First-principles data

With r2SCAN, we obtain for an O atom (neighbours Ga at 1.78 Å (which has 4 O), Zn at 1.93 Å (5 O), In at 2.16 Å (5 O); 2.53 Å from the defect) at interstitial H (charge -1; as H on metal; nearest metals Zn at 1.7 Å, In at 1.8 Å, Ga at 3.0 Å, Zn at 3.0 Å and Ga at 3.5 Å) in melt-quenched amorphous InGaZnO4 (quench rate 270 K/ps) (remark: not checked against measurements; a learned potential made the glass; usually not the lowest form at this charge; without the cell's charged background, about 0.2 eV higher per unit of positive charge; with the core hole its sign may differ) an initial-state O 1s binding-energy shift (relative to its element's mean in the defect-free film) of -0.49 eV and an initial-state O 1s binding-energy shift (relative to the same atom without the defect) of -0.53 eV.